Simulation summary

formula, symmetry, method, states at the Fermi level per eV per atom of its element (La 5d), states at the Fermi level per eV per atom of its element (La 4f), states at the Fermi level per eV per atom of its element (Sc 3d), states at the Fermi level per eV per atom of its element (In 5s), states at the Fermi level per eV per atom of its element (In 5p)
In5La6Sc, "P2/m, monoclinic", r2SCAN meta-GGA, 0.85, 0.10, 1.27, 0.041, 0.37